Simulation summary

* YIr2Si2 in I4/mmm: r2SCAN with spin–orbit coupling + Boltzmann transport (remark: the same calculation in r2SCAN missed its lab check) electrical resistivity due to phonon scattering at 673 K, current along a 56.4 μΩ-cm, c-axis phonon-limited resistivity at 673 K 25.9 μΩ-cm, orientationally averaged phonon-limited resistivity at 673 K 40.5 μΩ-cm
* Hf2Si in I4/mcm: PBEsol + Boltzmann transport (remark: the same calculation in r2SCAN missed its lab check) electrical resistivity due to phonon scattering at 673 K, current along a 75.1 μΩ-cm, c-axis phonon-limited resistivity at 673 K 28.2 μΩ-cm, orientationally averaged phonon-limited resistivity at 673 K 48.3 μΩ-cm
* Rh2Si in Pnma, orthorhombic: RPBE + Boltzmann transport (remark: the same calculation in r2SCAN missed its lab check; the mean free path is too short for Boltzmann transport to be reliable) electrical resistivity due to phonon scattering at 673 K, current along a 133 μΩ-cm, electron-phonon resistivity at 673 K along [010] 150 μΩ-cm, c-axis phonon-limited resistivity at 673 K 92.1 μΩ-cm, orientationally averaged phonon-limited resistivity at 673 K 120 μΩ-cm
* D022 vanadium trialuminide in I4/mmm, tetragonal, Strukturbericht D0_22: RPBE + Boltzmann transport (remark: the same calculation in r2SCAN missed its lab check) electrical resistivity due to phonon scattering at 673 K, current along a 91.2 μΩ-cm, c-axis phonon-limited resistivity at 673 K 50.4 μΩ-cm, orientationally averaged phonon-limited resistivity at 673 K 71.8 μΩ-cm
* YRu2Si2 in I4/mmm: RPBE + Boltzmann transport (remark: the same calculation in r2SCAN missed its lab check) electrical resistivity due to phonon scattering at 673 K, current along a 49.6 μΩ-cm, c-axis phonon-limited resistivity at 673 K 29.4 μΩ-cm, orientationally averaged phonon-limited resistivity at 673 K 40.3 μΩ-cm
* SrAu5 in P6/mmm: r2SCAN with spin–orbit coupling + Boltzmann transport (remark: the same calculation in r2SCAN missed its lab check) electrical resistivity due to phonon scattering at 673 K, current along a 66.0 μΩ-cm, c-axis phonon-limited resistivity at 673 K 24.9 μΩ-cm, orientationally averaged phonon-limited resistivity at 673 K 42.5 μΩ-cm
* BaAg5 in P6/mmm: RPBE + Boltzmann transport (remark: the same calculation in r2SCAN missed its lab check) electrical resistivity due to phonon scattering at 673 K, current along a 72.4 μΩ-cm, c-axis phonon-limited resistivity at 673 K 23.6 μΩ-cm, orientationally averaged phonon-limited resistivity at 673 K 42.9 μΩ-cm
* Al5Mo in R-3c: RPBE + Boltzmann transport (remark: the same calculation in r2SCAN missed its lab check) electrical resistivity due to phonon scattering at 673 K, current along a 52.0 μΩ-cm, c-axis phonon-limited resistivity at 673 K 51.6 μΩ-cm, orientationally averaged phonon-limited resistivity at 673 K 51.8 μΩ-cm
* orthorhombic tungsten monoboride: PBEsol + Boltzmann transport (remark: the same calculation in r2SCAN missed its lab check) electrical resistivity due to phonon scattering at 673 K, current along a 40.0 μΩ-cm, electron-phonon resistivity at 673 K along [010] 30.7 μΩ-cm, c-axis phonon-limited resistivity at 673 K 28.6 μΩ-cm, orientationally averaged phonon-limited resistivity at 673 K 32.4 μΩ-cm
* Pd5AgP in P4/mmm, tetragonal: r2SCAN with spin–orbit coupling + Boltzmann transport (remark: the same calculation in r2SCAN missed its lab check) electrical resistivity due to phonon scattering at 673 K, current along a 22.8 μΩ-cm, c-axis phonon-limited resistivity at 673 K 26.8 μΩ-cm, orientationally averaged phonon-limited resistivity at 673 K 24.0 μΩ-cm
* Mo3B2 in P4/mbm, tetragonal: r2SCAN + Boltzmann transport (remark: this method missed its lab check) electrical resistivity due to phonon scattering at 673 K, current along a 48.0 μΩ-cm, c-axis phonon-limited resistivity at 673 K 71.3 μΩ-cm, orientationally averaged phonon-limited resistivity at 673 K 53.9 μΩ-cm
* LaOs2Si2 in I4/mmm: PBEsol + Boltzmann transport (remark: the same calculation in r2SCAN missed its lab check) electrical resistivity due to phonon scattering at 673 K, current along a 57.8 μΩ-cm, c-axis phonon-limited resistivity at 673 K 25.6 μΩ-cm, orientationally averaged phonon-limited resistivity at 673 K 40.7 μΩ-cm
* CaAg in Cmcm, orthorhombic: r2SCAN with spin–orbit coupling + Boltzmann transport (remark: the same calculation in r2SCAN missed its lab check) electrical resistivity due to phonon scattering at 673 K, current along a 32.2 μΩ-cm, electron-phonon resistivity at 673 K along [010] 29.8 μΩ-cm, c-axis phonon-limited resistivity at 673 K 16.0 μΩ-cm, orientationally averaged phonon-limited resistivity at 673 K 23.6 μΩ-cm
* YPd in Cmcm: PBEsol + Boltzmann transport (remark: the same calculation in r2SCAN missed its lab check) electrical resistivity due to phonon scattering at 673 K, current along a 33.6 μΩ-cm, electron-phonon resistivity at 673 K along [010] 57.4 μΩ-cm, c-axis phonon-limited resistivity at 673 K 24.2 μΩ-cm, orientationally averaged phonon-limited resistivity at 673 K 33.9 μΩ-cm
* D022-TiGa3: PBEsol + Boltzmann transport (remark: the same calculation in r2SCAN missed its lab check) electrical resistivity due to phonon scattering at 673 K, current along a 27.1 μΩ-cm, c-axis phonon-limited resistivity at 673 K 30.1 μΩ-cm, orientationally averaged phonon-limited resistivity at 673 K 28.0 μΩ-cm
* NiAs-type AuSn: r2SCAN with spin–orbit coupling + Boltzmann transport (remark: the same calculation in r2SCAN missed its lab check) electrical resistivity due to phonon scattering at 673 K, current along a 26.9 μΩ-cm, c-axis phonon-limited resistivity at 673 K 37.3 μΩ-cm, orientationally averaged phonon-limited resistivity at 673 K 29.6 μΩ-cm